Calculated properties

1. Zr2HfS4Se2 in Cm: r²SCAN+D3(BJ) atomic volume 23.5 Å³/atom
2. NaLiInSbS4 in P2/m, #10: HSE06 computed band gap Eg 1.61 eV